First-principles data

[DFT-r2SCAN] lithium scandium chromium oxide (LiScCr2O8) in No. 119: me* (DOS) = 1.1 m_0, electron effective density of states (Nc) at 300 K = 2.8e+19 cm^-3, energy separation between the two lowest conduction bands = 0.50 eV, hole mass = 4.4 m_0, effective hole mass for density of states calculations = 5.2 m_0, hole effective density of states (Nv) at 300 K = 3e+20 cm^-3
[r²SCAN+rVV10] NaCuTeSe3 in No. 11: average Na Bader charge = 0.86 e, average Cu Bader charge = 0.32 e, average Te Bader charge = 0.92 e, average Se Bader charge = -0.70 e
[DFT-r2SCAN] SrMg2Pd2 in I4/mmm: R(450 nm) = 54 %, R(550 nm) = 64 %, R(633 nm) = 70 %, R(650 nm) = 71 %
[r²SCAN+U+rVV10] silver manganese bromide (Ag2Mn3Br8) in No. 166: electron effective mass = 0.31 m_0